Crystal & Case & Method & Remark & Result \\
\hline
α-cristobalite SiO$_{2}$(101) with single silanols (one OH per surface Si) at 4.9 per nm² & reaction O-SiH3* + O3 → O-SiH2(OOOH)* (oxidant's insertion; following O-H* + SiH3(NiPr2) → O-SiH3* + HNiPr2; the grafted Si is bonded to one O of the surface), A = 1.63 nm² per surface cell & rev-vdW-DF2//r²SCAN+rVV10 & not checked against measurements; one determinant describes ozone poorly & barrier height referenced to the adsorbed state 0.33 eV; transition state energy with respect to the isolated reactants 0.07 eV; backward reaction barrier 3.68 eV; ΔE‡_overall, largest rise from any state to a subsequent one 0.33 eV \\
H-terminated Si(111) (one H per surface Si atom) & etch step (*Si)GeF3 + HCl(g) → *SiH + GeClF3(g) (HCl breaking the last Ge-Si back bond), simulation cell of 1.15 nm² & HSE06-D3(BJ)//r²SCAN+rVV10 with a CCSD(T) cluster correction & r2SCAN+rVV10 missed its lab check on barriers; a lower path may exist & E$_{act}$ (adsorbed reactants → TS) 2.43 eV; barrier height relative to the separated reactants 2.18 eV; reverse activation barrier with respect to the adsorbed final state 2.21 eV \\